First-principles data

tetragonal PdLaP (space group I41md) by DFT-r2SCAN => calculated density 7.189 g/cm³, average nearest-neighbor distance ⟨d_NN⟩ 2.671 Å, lattice parameter a 4.156 Å, cell length c 14.78 Å, average Pd-site bond length (3 nearest neighbors) 2.432 Å
Al3Zr (space group P4/mmm) by r2SCAN+rVV10 => calculated E_gap 0.0 eV [observed: Al3Zr (tetragonal, I4/mmm): band gap 0 eV (a metal, no gap)]
orthorhombic ordered BaMgAl0.5Ga2.5 (space group C222) by DFT-r2SCAN => ΔE_f -0.4 eV/atom
TiPtAl5 (space group P4/mmm) by SG4 => density of states N(E) averaged over approximately E_F ± 0.2 eV 0.488 states/eV per atom
orthorhombic Na2GeCl4 (space group Cmmm) by RPA@r2SCAN => ΔE_f -1.5 eV/atom
ZrVLi (space group P4/nmm), at 2.5 GPa by DFT-r2SCAN => density of states N(E) averaged over approximately E_F ± 0.2 eV 0.829 states/eV per atom
tetragonal CdSe (space group P42/mnm) by r2SCAN0 => calculated E_gap 2.6 eV [observed: CdSe (α, P63mc): band gap 1.74 eV (298 K)]
CaMnF6 (space group R-3), -1.5% uniaxial strain along [0001] by DFT-PBEsol => cell volume per atom 15 A^3/atom
orthorhombic ordered Ga0.25Al0.75P0.5As0.5 (space group Amm2) by PET-OMat-S (machine-learned potential) => cell volume per atom 22 A^3/atom
rhombohedral Zn2Pb2CdSe5 (space group R3m) by DFT-r2SCAN => ΔE_f -0.6 eV/atom
orthorhombic CuNiSc (space group Imma) by DFT-HSE06 => calculated E_gap 0.0 eV
tetragonal Pd2PtHf (space group I4/mmm) by DFT (LDA) => density of states N(E) averaged over approximately E_F ± 0.2 eV 0.418 states/eV per atom, average band velocity magnitude at E_F 4.407 10⁵ m/s
Lu3GaInN5 (space group Imm2) by DFT-r2SCAN => calculated smallest valence-to-conduction band gap at the same k-point 1.034 eV
trigonal Al2BP2As (space group P3m1), +1% biaxial (0001) strain at constant perpendicular cell length by PET-MAD-S 1.6+D3(BJ) (machine-learned potential) => E_strained − E_unstrained 2.502 meV per atom, average in-plane stress (tensile positive) 2.163 GPa
tetragonal GaIrMn (space group I4mm) by OFR2 (remark: not the ground state) => net magnetic moment μ 0.5 μB per atom
orthorhombic ordered Sn0.125Ge0.125Si0.75 (space group Pmm2), shear strain of +3% between the [010] and [001] directions by DFT-PBEsol (remark: doubtful: the gap is so narrow that the bands may be crossed or inverted) => calculated smallest valence-to-conduction band gap at the same k-point 0.255 eV